Calculated properties

According to r2SCAN on HSE06 geometries, F on O's site next to Nb on Zr's site in monoclinic ZrO2 (space group P21/c) (charge 0, spin 1, on the O site with 3 Zr at a mean 2.09 Å, about C1 symmetry, nucleus: O with 2 Zr at 2.04 to 2.07 Å and 1 Nb at 2.13 Å, 2.13 Å from the atom with the most spin) (remark: in a test radical the isotropic part was over 25% off the all-electron value) has an a_iso(¹⁷O) of -0.83 MHz and a uniaxial hyperfine constant b of the oxygen-17 nucleus (A∥ = a + 2b) of -0.87 MHz.
According to r2SCAN+rVV10, a Ruddlesden-Popper Sr₅Ti₄O₁₃ supercell (2 f.u.) containing 2 La on the Sr sublattice and 2 Sc on the Ti sublattice (most stable of the configurations tested, unstressed P1̄ structure) (remark: not checked against measurements) has a mean distance between scandium and its coordinating neighbours of 2.065 Å, a shortest Sc bond length of 2.043 Å, an effective coordination number of Sc of 6, a maximum Sc displacement from the ideal position of 0.06 Å and a maximum O displacement from the ideal position of 0.45 Å.
At the r2SCAN+rVV10 + transition-state theory with a kT/h prefactor level, a trivalent germanium center back-bonded to three silicon atoms near the SiO₂/Si₀.₇₅Ge₀.₂₅(001) interface (relaxed Si₀.₇₅Ge₀.₂₅) (0.5 Å into the Si0.75Ge0.25 from interface 2, total charge 0, reaction: Ge• + H2O → Ge-OH + H) (remark: one path at one site in one model; the released atom ends up bonded, not free; not checked against measurements) shows a common logarithm of the zero-point-corrected back-reaction rate in s⁻¹ at 125 °C of 5.5 and a common logarithm of the zero-point-corrected back-reaction rate in s⁻¹ at 400 °C of 8.7.
At the HSE06 hybrid DFT level, interstitial O in amorphous In-Ga-Zn-O with an In:Ga:Zn atomic ratio of 3:2:1 (where it rests as peroxide at charge 0, bond lengths O–In 2.28, 2.43, 2.49 Å on one oxygen end and O–In 2.14, 2.20, 2.43 Å on the other) (remark: a learned potential made the glass; not checked against measurements, and a related check on crystals missed; one site in one model) shows an ε(0/2-) − E_v of 1.04 eV.
According to optB88-vdW//rev-vdW-DF2, Pt(PF₃)(ads) → Pt(ads) + PF₃(ads) on PtSi(011) (b < a < c), Si termination, Si precoverage 10.1 nm⁻² (periodic surface cell of 1.58 square nanometres) (remark: the same calculation in rev-vdW-DF2 missed its lab check on clean surfaces' barriers; the saddle has no imaginary mode on a rigid slab) has a transition-state energy relative to the adsorbed reactant of 1.29 eV.
At the DD-PBE0 on HSE06 geometries level, Ga on Hf's site next to Sc on Hf's site in HfZrO4 (space group Pc) (polar orthorhombic phase, Hf and Zr in alternate (001) planes, charge -1, spin 1/2, about C1 symmetry, nucleus: Sc with 7 O at 2.05 to 2.41 Å, part of the defect, 2.41 Å from the atom with the most spin) (remark: transition-metal guests' couplings missed their lab check; this charge is never the stable one) shows an isotropic ⁴⁵Sc hyperfine coupling constant A_iso of -7.97 MHz and a (A_∥ − a_iso)/2 for the ⁴⁵Sc nucleus of 0.75 MHz.
At the PBEsol ΔSCF on r2SCAN+rVV10 geometries level, a surface Hf atom (bonded to 4 O and 2 F, and to F of the adsorbate; 1.1 Å below the adsorbate-free surface's top heavy atom) beside intact adsorbed hexafluoroacetylacetone (enol) on fluorinated m-HfO₂(001) with 7.6 bridging F/nm² (coverage 0.95 × 10¹⁴ cm⁻²) (remark: its lab check passed, but had no case like this; one of several forms of this termination; the surface is metastable, as it has a lower form; its calibration, in a metal, may not carry over; at best metastable, as a reacted form is lower; less sure for a transition metal in a compound) shows a Hf 4f7/2 BE (vs. E_vac of the adsorbate-free surface, one-point calibration to experiment) of 22.85 eV.
According to PBEsol ΔSCF on r2SCAN+rVV10 geometries, a C atom (bonded to 3 H and Si; one of 4 alike) of intact adsorbed SiMe3(NHSiMe3) on clean (110) surface of molybdenum (coverage 0.89 × 10¹⁴ cm⁻²) (remark: not checked against measurements; the hole is probably overscreened in this small cell; a charge-transfer final state, so the main line may lie higher) has a core-level C 1s binding-energy shift (relative to C bonded to 3 H and Si in gaseous SiMe3(NHSiMe3), a mean over 4 such atoms, after adding the adsorbate-free surface's work function) of 0.13 eV.
At the optB86b-vdW on r2SCAN geometries level, a Ru_C center in hafnium carbide (HfC) (space group Fm3̄m) (chemical-potential range limited by precipitation of the pure elements or by vacancies forming spontaneously, without other compounds as competing phases) (remark: not checked against measurements) shows a solution energy of Ru under Hf-rich conditions, relative to bulk Ru of 5.43 eV and a solution energy of Ru under C-rich conditions, relative to bulk Ru of 6.85 eV.
According to PBEsol ΔSCF on r2SCAN+rVV10 geometries, a C atom (bonded to 2 O, and to Al of the surface) of intact adsorbed CO2 on bare Al(111) (coverage 0.91 per nm²) (remark: its lab check passed, but had no case like this; at best metastable, as a reacted form is lower) has a C 1s BE (vs. E_F, one-point calibration to experiment) of 286.01 eV.
According to HSE06 hybrid DFT, a Re_Ti center in lead zirconium titanium oxide (Pb₂ZrTiO₆) (space group R3m) (remark: a charge may not be stable) has a ZPL energy for hole capture by the +1 charge state of 1.99 eV, a Franck-Condon shift d_FC for capture of a hole by a center of charge +1 of 0.88 eV, a mean phonon energy ħω for hole capture at q = +1 of 79 meV, a crossing-point barrier for nonradiative multiphonon hole capture by the center in charge state +1 of 0.35 eV, a peak emission energy E_em for hole capture at charge +1 (if radiative) of 1.11 eV and a luminescence band width at 300 K for capture of a hole by the defect with charge +1 of 0.65 eV.
According to transition-state theory on ωB97M-V//r2SCAN+rVV10, the reaction O-H* + SbCl3 → O-SbCl2* + HCl (first ligand exchange) on α-cristobalite SiO2(101) with 4.9 single silanols per nm² (1.63 nm² cell) (remark: r2SCAN+rVV10 missed its lab check on barriers; the products lie above the transition state) has a log10 k (s⁻¹) for barrier crossing from the adsorbed state, 300 °C of 6.2 and a log10 k (s⁻¹) for barrier crossing from the adsorbed state, 400 °C of 7.0.